enargite-type copper thiophosphate, n-type conduction; r²SCAN with spin–orbit coupling; Seebeck coefficient at room temperature and a carrier concentration of 1e+18 cm⁻³ -613 μV K⁻¹; Seebeck coefficient at room temperature and a carrier concentration of 1e+19 cm⁻³ -417 μV K⁻¹; Seebeck coefficient at room temperature and a carrier concentration of 1e+20 cm⁻³ -232 μV K⁻¹; Seebeck coefficient at room temperature and a carrier concentration of 1e+21 cm⁻³ -77 μV K⁻¹
monoclinic lithium platinate (C2/m), n-type conduction; HSE06 with spin–orbit coupling; Seebeck coefficient at room temperature and a carrier concentration of 1e+18 cm⁻³ -601 μV K⁻¹; Seebeck coefficient at room temperature and a carrier concentration of 1e+19 cm⁻³ -403 μV K⁻¹; Seebeck coefficient at room temperature and a carrier concentration of 1e+20 cm⁻³ -212 μV K⁻¹; Seebeck coefficient at room temperature and a carrier concentration of 1e+21 cm⁻³ -74 μV K⁻¹
rhombohedral CsNdTe2 (R-3m), hole carriers; HSE06; Seebeck coefficient at room temperature and a carrier concentration of 1e+18 cm⁻³ 504 μV K⁻¹; Seebeck coefficient at room temperature and a carrier concentration of 1e+19 cm⁻³ 308 μV K⁻¹; Seebeck coefficient at room temperature and a carrier concentration of 1e+20 cm⁻³ 134 μV K⁻¹; Seebeck coefficient at room temperature and a carrier concentration of 1e+21 cm⁻³ 24 μV K⁻¹
Ni2In-type CaF2 (P63/mmc), holes; HSE06 with spin–orbit coupling; Seebeck coefficient at room temperature and a carrier concentration of 1e+18 cm⁻³ 662 μV K⁻¹; Seebeck coefficient at room temperature and a carrier concentration of 1e+19 cm⁻³ 465 μV K⁻¹; Seebeck coefficient at room temperature and a carrier concentration of 1e+20 cm⁻³ 272 μV K⁻¹; Seebeck coefficient at room temperature and a carrier concentration of 1e+21 cm⁻³ 116 μV K⁻¹
HgZnTe2 (I-42d), electrons; r²SCAN with spin–orbit coupling (remark: The undoped crystal's own electrons and holes change the coefficient by 10 μV/K or more up to 10¹⁸ per cm³ at 900 K, and the second set's often at heavier doping and lower temperature too. Those values hang on the gap, and on giving electrons and holes the same relaxation time. r2SCAN usually makes a gap too narrow. HSE06 gives these bands a gap of 0.79 eV); Seebeck coefficient at room temperature and a carrier concentration of 1e+18 cm⁻³ -124 μV K⁻¹; Seebeck coefficient at room temperature and a carrier concentration of 1e+19 cm⁻³ -42 μV K⁻¹
tetragonal BaSrTiO4 (I4mm), hole carriers; r²SCAN with spin–orbit coupling; Seebeck coefficient at room temperature and a carrier concentration of 1e+18 cm⁻³ 718 μV K⁻¹; Seebeck coefficient at room temperature and a carrier concentration of 1e+19 cm⁻³ 520 μV K⁻¹; Seebeck coefficient at room temperature and a carrier concentration of 1e+20 cm⁻³ 325 μV K⁻¹; Seebeck coefficient at room temperature and a carrier concentration of 1e+21 cm⁻³ 151 μV K⁻¹
rhombohedral ordered Mg0.5Hg0.5O (R-3m), n-type conduction; r²SCAN with spin–orbit coupling; Seebeck coefficient at room temperature and a carrier concentration of 1e+18 cm⁻³ -573 μV K⁻¹; Seebeck coefficient at room temperature and a carrier concentration of 1e+19 cm⁻³ -376 μV K⁻¹; Seebeck coefficient at room temperature and a carrier concentration of 1e+20 cm⁻³ -186 μV K⁻¹; Seebeck coefficient at room temperature and a carrier concentration of 1e+21 cm⁻³ -49 μV K⁻¹
tetragonal AgCuHgGeS4 (I-4), hole carriers; r²SCAN with spin–orbit coupling (remark: The undoped crystal's own electrons and holes change the coefficient by 10 μV/K or more up to 10¹⁸ per cm³ at 300 K, up to 10¹⁹ at 600 K and up to 10²⁰ at 900 K, and the second set's often at heavier doping and lower temperature too. Those values, of which some even have their sign reversed, hang on the gap, and on giving electrons and holes the same relaxation time. r2SCAN usually makes a gap too narrow. HSE06 gives these bands a gap of 1.03 eV); Seebeck coefficient at room temperature and a carrier concentration of 1e+18 cm⁻³ 552 μV K⁻¹; Seebeck coefficient at room temperature and a carrier concentration of 1e+19 cm⁻³ 375 μV K⁻¹; Seebeck coefficient at room temperature and a carrier concentration of 1e+20 cm⁻³ 206 μV K⁻¹; Seebeck coefficient at room temperature and a carrier concentration of 1e+21 cm⁻³ 81 μV K⁻¹
monoclinic Zn2Al2S5 (P2_1), hole carriers; HSE06 with spin–orbit coupling; Seebeck coefficient at room temperature and a carrier concentration of 1e+18 cm⁻³ 580 μV K⁻¹; Seebeck coefficient at room temperature and a carrier concentration of 1e+19 cm⁻³ 383 μV K⁻¹; Seebeck coefficient at room temperature and a carrier concentration of 1e+20 cm⁻³ 198 μV K⁻¹; Seebeck coefficient at room temperature and a carrier concentration of 1e+21 cm⁻³ 73 μV K⁻¹
monoclinic CsAg3S2 (C2/m), n-type conduction; HSE06 with spin–orbit coupling; Seebeck coefficient at room temperature and a carrier concentration of 1e+18 cm⁻³ -333 μV K⁻¹; Seebeck coefficient at room temperature and a carrier concentration of 1e+19 cm⁻³ -151 μV K⁻¹; Seebeck coefficient at room temperature and a carrier concentration of 1e+20 cm⁻³ -44 μV K⁻¹
Cu2InGaO4 (P-3m1), holes; HSE06 with spin–orbit coupling; Seebeck coefficient at room temperature and a carrier concentration of 1e+18 cm⁻³ 783 μV K⁻¹; Seebeck coefficient at room temperature and a carrier concentration of 1e+19 cm⁻³ 584 μV K⁻¹; Seebeck coefficient at room temperature and a carrier concentration of 1e+20 cm⁻³ 386 μV K⁻¹; Seebeck coefficient at room temperature and a carrier concentration of 1e+21 cm⁻³ 190 μV K⁻¹
rhombohedral Y3IrO6 (R-3), n-type conduction; HSE06 with spin–orbit coupling (remark: The electrons are so heavy that they may hop rather than move in bands, which the calculation assumes); Seebeck coefficient at room temperature and a carrier concentration of 1e+18 cm⁻³ -757 μV K⁻¹; Seebeck coefficient at room temperature and a carrier concentration of 1e+19 cm⁻³ -559 μV K⁻¹; Seebeck coefficient at room temperature and a carrier concentration of 1e+20 cm⁻³ -360 μV K⁻¹; Seebeck coefficient at room temperature and a carrier concentration of 1e+21 cm⁻³ -162 μV K⁻¹
InGaO3 II, hole carriers; r²SCAN with spin–orbit coupling; Seebeck coefficient at room temperature and a carrier concentration of 1e+18 cm⁻³ 752 μV K⁻¹; Seebeck coefficient at room temperature and a carrier concentration of 1e+19 cm⁻³ 553 μV K⁻¹; Seebeck coefficient at room temperature and a carrier concentration of 1e+20 cm⁻³ 357 μV K⁻¹; Seebeck coefficient at room temperature and a carrier concentration of 1e+21 cm⁻³ 174 μV K⁻¹
Ca3GeO (Pnma), electrons; HSE06 with spin–orbit coupling; Seebeck coefficient at room temperature and a carrier concentration of 1e+18 cm⁻³ -369 μV K⁻¹; Seebeck coefficient at room temperature and a carrier concentration of 1e+19 cm⁻³ -184 μV K⁻¹; Seebeck coefficient at room temperature and a carrier concentration of 1e+20 cm⁻³ -61 μV K⁻¹
Ba2SrO3 (Immm), electrons; r²SCAN with spin–orbit coupling; Seebeck coefficient at room temperature and a carrier concentration of 1e+18 cm⁻³ -462 μV K⁻¹; Seebeck coefficient at room temperature and a carrier concentration of 1e+19 cm⁻³ -274 μV K⁻¹; Seebeck coefficient at room temperature and a carrier concentration of 1e+20 cm⁻³ -131 μV K⁻¹; Seebeck coefficient at room temperature and a carrier concentration of 1e+21 cm⁻³ -35 μV K⁻¹
orthorhombic bismuth fluoride (Pnma), n-type conduction; r²SCAN with spin–orbit coupling; Seebeck coefficient at room temperature and a carrier concentration of 1e+18 cm⁻³ -701 μV K⁻¹; Seebeck coefficient at room temperature and a carrier concentration of 1e+19 cm⁻³ -503 μV K⁻¹; Seebeck coefficient at room temperature and a carrier concentration of 1e+20 cm⁻³ -306 μV K⁻¹; Seebeck coefficient at room temperature and a carrier concentration of 1e+21 cm⁻³ -127 μV K⁻¹
monoclinic Na3Ga(HPO4)(PO4)(OH) (C2/m), hole carriers; HSE06 with spin–orbit coupling (remark: The holes are so heavy that they may hop rather than move in bands, which the calculation assumes); Seebeck coefficient at room temperature and a carrier concentration of 1e+18 cm⁻³ 739 μV K⁻¹; Seebeck coefficient at room temperature and a carrier concentration of 1e+19 cm⁻³ 541 μV K⁻¹; Seebeck coefficient at room temperature and a carrier concentration of 1e+20 cm⁻³ 341 μV K⁻¹; Seebeck coefficient at room temperature and a carrier concentration of 1e+21 cm⁻³ 129 μV K⁻¹
InF (P4/nmm), holes; HSE06 with spin–orbit coupling; Seebeck coefficient at room temperature and a carrier concentration of 1e+18 cm⁻³ -8 μV K⁻¹; Seebeck coefficient at room temperature and a carrier concentration of 1e+19 cm⁻³ -8 μV K⁻¹; Seebeck coefficient at room temperature and a carrier concentration of 1e+20 cm⁻³ -8 μV K⁻¹; Seebeck coefficient at room temperature and a carrier concentration of 1e+21 cm⁻³ 0 μV K⁻¹
aluminate sodalite Ca4Al6O12S, hole carriers; r²SCAN with spin–orbit coupling (remark: The holes are so heavy that they may hop rather than move in bands, which the calculation assumes); Seebeck coefficient at room temperature and a carrier concentration of 1e+18 cm⁻³ 806 μV K⁻¹; Seebeck coefficient at room temperature and a carrier concentration of 1e+19 cm⁻³ 608 μV K⁻¹; Seebeck coefficient at room temperature and a carrier concentration of 1e+20 cm⁻³ 409 μV K⁻¹; Seebeck coefficient at room temperature and a carrier concentration of 1e+21 cm⁻³ 206 μV K⁻¹
monoclinic SrMg2Ga2N4 (Cm), hole carriers; HSE06 with spin–orbit coupling; Seebeck coefficient at room temperature and a carrier concentration of 1e+18 cm⁻³ 717 μV K⁻¹; Seebeck coefficient at room temperature and a carrier concentration of 1e+19 cm⁻³ 519 μV K⁻¹; Seebeck coefficient at room temperature and a carrier concentration of 1e+20 cm⁻³ 326 μV K⁻¹; Seebeck coefficient at room temperature and a carrier concentration of 1e+21 cm⁻³ 149 μV K⁻¹
ZrPtGe (Pnma), holes; HSE06 with spin–orbit coupling; Seebeck coefficient at room temperature and a carrier concentration of 1e+18 cm⁻³ -25 μV K⁻¹; Seebeck coefficient at room temperature and a carrier concentration of 1e+19 cm⁻³ -23 μV K⁻¹; Seebeck coefficient at room temperature and a carrier concentration of 1e+20 cm⁻³ -1 μV K⁻¹; Seebeck coefficient at room temperature and a carrier concentration of 1e+21 cm⁻³ 46 μV K⁻¹
monoclinic Cd2Sn2As3P (C2), n-type conduction; r²SCAN with spin–orbit coupling (remark: The undoped crystal's own electrons and holes change the coefficient by 10 μV/K or more up to 10¹⁸ per cm³ at 600 K and up to 10¹⁸ at 900 K, and the second set's often at heavier doping and lower temperature too. Those values hang on the gap, and on giving electrons and holes the same relaxation time. r2SCAN usually makes a gap too narrow. HSE06 gives these bands a gap of 0.50 eV); Seebeck coefficient at room temperature and a carrier concentration of 1e+18 cm⁻³ -88 μV K⁻¹; Seebeck coefficient at room temperature and a carrier concentration of 1e+19 cm⁻³ -35 μV K⁻¹
rhombohedral ordered MgTe0.75Se0.25 (R3m), hole carriers; r²SCAN with spin–orbit coupling; Seebeck coefficient at room temperature and a carrier concentration of 1e+18 cm⁻³ 456 μV K⁻¹; Seebeck coefficient at room temperature and a carrier concentration of 1e+19 cm⁻³ 260 μV K⁻¹; Seebeck coefficient at room temperature and a carrier concentration of 1e+20 cm⁻³ 87 μV K⁻¹; Seebeck coefficient at room temperature and a carrier concentration of 1e+21 cm⁻³ 49 μV K⁻¹
monoclinic C2H3CuN4 (P2_1/c), n-type conduction; r²SCAN with spin–orbit coupling; Seebeck coefficient at room temperature and a carrier concentration of 1e+18 cm⁻³ -615 μV K⁻¹; Seebeck coefficient at room temperature and a carrier concentration of 1e+19 cm⁻³ -417 μV K⁻¹; Seebeck coefficient at room temperature and a carrier concentration of 1e+20 cm⁻³ -224 μV K⁻¹; Seebeck coefficient at room temperature and a carrier concentration of 1e+21 cm⁻³ -56 μV K⁻¹